Calculated properties

| Compound | System | Functional | Remark | net atomic charge of Cd from Bader analysis, defect charge state 0 [e] | net atomic charge of Cd from Bader analysis, defect charge state -1 [e] | net atomic charge of Cd from Bader analysis, defect charge state -2 [e] |
|---|---|---|---|---|---|---|
| 2H-molybdenum(IV) selenide | Mo-site Cd (Cd(Mo)) | r2SCAN+rVV10 | this charge state isn't settled | 0.75 | 0.78 | 0.79 |